Calculated properties

We ran r2SCAN+rVV10 on rhombohedral RbNa$_2$AcI$_6$ [R3] and found that its mean Bader charge (Rb) is 0.84 e, its mean Bader charge (Na) is 0.87 e, its mean Bader charge (Ac) is 2.07 e and its mean Bader charge (I) is -0.77 e.
We ran r2SCAN+rVV10 on monoclinic Sr$_4$GeTeBr$_2$ [P2/m] and found that its mean Bader charge (Sr) is 1.43 e, its mean Bader charge (Ge) is -2.37 e, its mean Bader charge (Te) is -1.50 e and its mean Bader charge (Br) is -0.92 e.
We ran DFT (r2SCAN) on tetragonal Mg$_2$Ag$_9$Ga [P4/mmm] and found that its mean Bader charge (Mg) is 1.57 e, its mean Bader charge (Ag) is -0.38 e and its mean Bader charge (Ga) is 0.24 e.
We ran DFT (r2SCAN) on Sr2GaSn [P21/m] and found that its mean Bader charge (Sr) is 1.33 e, its mean Bader charge (Ga) is -1.18 e and its mean Bader charge (Sn) is -1.49 e.
When AgAu [Pmmn] is calculated with DFT (r2SCAN), the mean Bader charge (Ag) is 0.17 e and the mean Bader charge (Au) is -0.17 e.
When tetragonal MgPd$_6$Bi [P4/mmm] is calculated with DFT (r2SCAN), the mean Bader charge (Mg) is 1.61 e, the mean Bader charge (Pd) is -0.40 e and the mean Bader charge (Bi) is 0.76 e.
When tetragonal ZrFeAs$_2$ [P4/nmm] is calculated with DFT (r2SCAN), the mean Bader charge (Zr) is 1.65 e, the mean Bader charge (Fe) is 0.30 e and the mean Bader charge (As) is -0.98 e.
We ran DFT (r2SCAN) on Fe2Ni3Al [Cmmm] and found that its mean Bader charge (Fe) is 0.28 e, its mean Bader charge (Ni) is -0.81 e and its mean Bader charge (Al) is 1.87 e.
We ran DFT (r2SCAN) on tetragonal BaAu$_2$Si$_2$ [P4/nmm] and found that its mean Bader charge (Ba) is 1.29 e, its mean Bader charge (Au) is -0.95 e and its mean Bader charge (Si) is 0.31 e.
We ran DFT (r2SCAN) on orthorhombic RuAs [Pnma] and found that its mean Bader charge (Ru) is 0.05 e and its mean Bader charge (As) is -0.05 e.
We ran DFT (r2SCAN) on MoPt9In2 [P4/mmm] and found that its mean Bader charge (Mo) is 1.31 e, its mean Bader charge (Pt) is -0.39 e and its mean Bader charge (In) is 1.11 e.
We ran r2SCAN+U on rhombohedral CaCu$_3$MnRu$_3$O$_{12}$ [R-3] and found that its mean Bader charge (Ca) is 1.62 e, its mean Bader charge (Cu) is 1.21 e, its mean Bader charge (Mn) is 1.82 e, its mean Bader charge (Ru) is 1.94 e and its mean Bader charge (O) is -1.07 e.
We ran DFT (r2SCAN) on tetragonal Cu$_5$ZnGa$_2$ [I4/mmm] and found that its mean Bader charge (Cu) is -0.11 e, its mean Bader charge (Zn) is 0.23 e and its mean Bader charge (Ga) is 0.15 e.
We ran DFT (r2SCAN) on Pt8B2P [C2/m] and found that its mean Bader charge (Pt) is -0.18 e, its mean Bader charge (B) is 0.50 e and its mean Bader charge (P) is 0.44 e.
We ran DFT (r2SCAN) on tetragonal Nb$_2$Si [I4/mcm] and found that its mean Bader charge (Nb) is 0.65 e and its mean Bader charge (Si) is -1.30 e.
We ran DFT (r2SCAN) on tetragonal Ti$_4$Nb$_4$Ir [I4/mmm] and found that its mean Bader charge (Ti) is 0.95 e, its mean Bader charge (Nb) is -0.40 e and its mean Bader charge (Ir) is -2.20 e.
When Fe4RuRh15 [P4/mmm] is calculated with DFT (r2SCAN), the mean Bader charge (Fe) is 0.78 e, the mean Bader charge (Ru) is 0.25 e and the mean Bader charge (Rh) is -0.22 e.
When trigonal LaMgIrO$_6$ [P312] is calculated with DFT (r2SCAN), the mean Bader charge (La) is 2.28 e, the mean Bader charge (Mg) is 1.76 e, the mean Bader charge (Ir) is 2.46 e and the mean Bader charge (O) is -1.08 e.
We ran DFT (r2SCAN) on cubic ZrRuRhIn [F-43m] and found that its mean Bader charge (Zr) is 1.66 e, its mean Bader charge (Ru) is -0.98 e, its mean Bader charge (Rh) is -1.07 e and its mean Bader charge (In) is 0.38 e.
We ran DFT (r2SCAN) on monoclinic Ag$_3$(PO$_4$)$_2$ [P2$_1$/c] and found that its mean Bader charge (Ag) is 1.12 e, its mean Bader charge (P) is 3.84 e and its mean Bader charge (O) is -1.38 e.
We ran DFT (r2SCAN) on triclinic Cu$_7$Au$_4$Ge [P-1] and found that its mean Bader charge (Cu) is 0.21 e, its mean Bader charge (Au) is -0.40 e and its mean Bader charge (Ge) is 0.15 e.
We ran DFT (r2SCAN) on monoclinic Zr$_2$TiS$_4$ [C2/m] and found that its mean Bader charge (Zr) is 1.86 e, its mean Bader charge (Ti) is 1.53 e and its mean Bader charge (S) is -1.31 e.
When monoclinic Mn$_4$GaAl$_5$ [C2/m] is calculated with DFT (r2SCAN), the mean Bader charge (Mn) is -0.50 e, the mean Bader charge (Ga) is -0.43 e and the mean Bader charge (Al) is 0.48 e.
When MnF2 [Pa-3] is calculated with r2SCAN+U, the mean Bader charge (Mn) is 1.66 e and the mean Bader charge (F) is -0.83 e.